Simulation summary

According to r²SCAN, monoclinic Ba3MgSi2O8 (C2/c) has a net magnetic moment of 0.0 μB per atom.
At the r²SCAN level, triclinic Bi16CrTi15O56 (P-1) (remark: the magnetic order is undecided) shows a net magnetic moment of 0.0 μB per atom.
According to r2SCANh, ScMoO4 (P-1) has a net magnetic moment of 0.0 μB per atom.
At the r²SCAN level, orthorhombic CaPdAl (Pbcm) shows a net magnetic moment of 0.0 μB per atom.
At the r2SCANh level, cubic Ca7ZnIn16O32 (P-43m) shows a net magnetic moment of 0.0 μB per atom.
At the r²SCAN level, monoclinic BiTeSe (C2/m) shows a net magnetic moment of 0.0 μB per atom.
According to r²SCAN, monoclinic Y3NiTe (C2/m) (remark: the magnetic order is undecided) has a net magnetic moment of 0.1 μB per atom.
According to r2SCAN+U, rhombohedral Sr7CaMn4Fe4O24 (R3m) has a net magnetic moment of 0.6 μB per atom.
At the r2SCAN+rVV10 level, monoclinic Mg5Al7O16 (P2/m) (remark: the magnetic order is undecided) shows a net magnetic moment of 0.0 μB per atom.
At the r2SCAN+rVV10 level, trigonal U2C2Se (P-3m1) shows a net magnetic moment of 0.0 μB per atom.
At the r²SCAN level, In4S5 (C2/m) shows a net magnetic moment of 0.0 μB per atom.
According to r2SCAN+rVV10, Ca16Bi31AsO64 (Cm) has a net magnetic moment of 0.0 μB per atom.